First-principles data

* the gas-phase dissociation RuOBr3 → RuBr3 + O: CCSD(T)//ωB97X-D3(BJ) (remark: not checked against measurements; some of this molecule's thresholds have a large triples correction) dissociation energy at 0 K 4.35 eV
* pristine Ru(0001), ordered monolayer of the phosphonic acid C10H6F17O3P (R-PO(OH)2 → RPO3* + H2, R = 1H,1H,2H,2H-perfluorodecyl): rev-vdW-DF2 (remark: this kind of calculation missed its lab check) packing density with the lowest energy per molecule among 2.27, 2.65 and 3.17 3.17 molecules/nm²
* the gas-phase dissociative electron attachment e⁻ + WF2Cl → WFCl⁻ + F: ωB97M-V//ωB97X-D3(BJ) (remark: not checked against measurements; a ground state's spin is unsure) reaction threshold energy from thermochemistry at 0 K 3.82 eV
* Si4O5N2 on Si(001), added O atom (bonded to 2 Si at 1.61 to 1.64 Å with an angle of 147°; 0.9 Å into the Si from the interface) at interstitial O (charge 0; 0.9 Å into the Si from the interface) in a stack: r2SCAN ΔSCF on HSE06 geometries (remark: atoms' shifts narrowly missed their lab check; one small model of the interface; includes this model's interface dipole) O 1s binding energy shift relative to the average inside the defect-free amorphous Si<sub>4</sub>O<sub>5</sub>N<sub>2</sub> -1.10 eV
* amorphous In-Ga-Zn oxide (In:Ga:Zn = 4:2:3), O atom (bonded to 2 In and 1 Ga; 3.39 Å from the defect) at an O vacancy holding two H (charge +2; as one H on metal and a hydroxyl; the missing O was bonded to 3 In; nearest metals In at 2.1 Å, In at 2.5 Å, Zn at 2.8 Å, In at 2.9 Å and Zn at 3.4 Å): LAK on r2SCAN geometries (remark: such values missed their lab check; a learned potential made the glass) ¹⁷O QCC (C_Q) 3.40 MHz
* thermal atomic layer deposition of Rh on Rh(111) from RhH(PF<sub>3</sub>)<sub>4</sub> and CH<sub>3</sub>OH, with RhH(PF<sub>3</sub>)<sub>4</sub> dosed first, doses: 10 Pa for 2 s then 100 Pa for 10 s, with 5 s purges: a mean-field microkinetic model on optB88-vdW//rev-vdW-DF2 (worse than guessing on published processes) (remark: this model missed its lab check; unlimited, CVD-like growth from an endless supply of gas, with solid C favoured) net Rh deposition per ALD cycle at 100 °C 0.30 atoms/nm²
* SiMe4 adsorbed on hydroxylated monoclinic HfO2(-111), with 2.3 terminal OH and 2.3 bridging OH per nm², adsorbed as the whole molecule, 0.76 per square nanometre: r2SCAN+rVV10 shortest adsorbate–surface C–Hf distance 3.02 Å
* amorphous InGaZnO4 of low density (5.24 g/cm³), Zn atom (bonded to 5 O at 1.97 to 2.16 Å), defect-free, quenched sample 2: DFT (r2SCAN) (remark: such values missed their lab check; a learned potential made the glass; the sign means little, as η is near 1) C_Q(⁶⁷Zn) 18.7 MHz, EFG asymmetry parameter η 0.90